Calculated properties

## boron nitride, primary B recoil, hexagonal BN structure, bonded to 3 N, 192-atom cell at 0 K, at r2SCAN+rVV10's lattice, kicked about 3° off [0001], 88° from pointing at a bonded neighbour, on a line that passes 0.2 Å from the N atom 3.2 Å ahead, one trajectory after a recoil of 39.1 eV
r2SCAN molecular dynamics results
PKA kinetic energy at t = 256.57 fs: 0.28 eV
PKA kinetic energy at t = 385.86 fs: 0.60 eV

## antimony tritelluride, primary Sb recoil, quintuple-layer tetradymite, 6 bonded Te, 140 atoms at 0 K with the r2SCAN+rVV10 lattice, PKA direction roughly 3° from [0001], 53° from pointing at a bonded neighbour, its line passing 2.2 Å from the Te atom 4.8 Å ahead, a single 4.38 eV recoil event
r2SCAN molecular dynamics results
PKA kinetic energy at t = 82.1 fs: 0.54 eV
PKA kinetic energy at t = 119.6 fs: 0.18 eV
PKA kinetic energy at t = 172.1 fs: 0.22 eV
PKA kinetic energy at t = 254.6 fs: 0.36 eV
PKA kinetic energy at t = 382.1 fs: 0.02 eV
PKA kinetic energy at t = 577.1 fs: 0.04 eV

## HfO2, recoiling O atom, monoclinic baddeleyite structure, axes a < b < c, β = 99°, bonded to 3 Hf, 192-atom cell at 0 K, kicked along [-0.48 0.21 1], 46° from pointing at a bonded neighbour, on a line that passes 1.1 Å from the O atom 2.5 Å ahead, one trajectory after a recoil of 88.7 eV
r2SCAN molecular dynamics results
remark: the pseudopotentials are a few % off in the closest collision
PKA kinetic energy at t = 27.49 fs: 2.70 eV
PKA kinetic energy at t = 41.47 fs: 12.17 eV
PKA kinetic energy at t = 61.79 fs: 5.23 eV
PKA kinetic energy at t = 92.92 fs: 0.23 eV
PKA kinetic energy at t = 138.65 fs: 1.34 eV
PKA kinetic energy at t = 207.67 fs: 0.10 eV